Simulation summary

According to r2SCAN+rVV10, bilayer NbRhTe4 has an interlayer normal stiffness of 55.7 GPa/nm, a shear stiffness of 20.2 GPa/nm and a z_min(upper-layer nuclei) − z_max(lower-layer nuclei) of 2.71 Å.